DFT results

## Li2SrGeSe4 (I-42m)
r²SCAN results
formation enthalpy: -1.31 eV atom⁻¹

## LiGa2SbO6 (C2/c)
r²SCAN results
formation enthalpy: -1.94 eV atom⁻¹

## K2BaPuF8 (I-4m2)
r2SCAN+U results
formation enthalpy: -3.75 eV atom⁻¹

## Heusler ScNi2Ga
r²SCAN results
formation enthalpy: -0.56 eV atom⁻¹

## C15H14FNO4 (Pc)
r2SCAN+rVV10 results
formation enthalpy: -0.30 eV atom⁻¹

## Rb4CaNp3O12 (Im-3m)
r2SCAN+U results
formation enthalpy: -2.84 eV atom⁻¹

## Pd3Bi2P (Cmcm)
r²SCAN results
formation enthalpy: -0.27 eV atom⁻¹

## Li2SiAs2 (Ibam)
r²SCAN results
formation enthalpy: -0.49 eV atom⁻¹